DFT results

Task: estimate the ωB97M-V//r²SCAN+rVV10 result for HBr on GaN(10-10) with NH2 on all top Ga sites and H on all top N sites, one per site (coverage 1.01 per nm², reacted: split into Br (unbound) and H (on N), 1 Br-H bond opened) (remark: not checked against measurements; other products may be lower).
Answer: energy of reactive adsorption from the gas phase, negative for exothermic adsorption -1.71 eV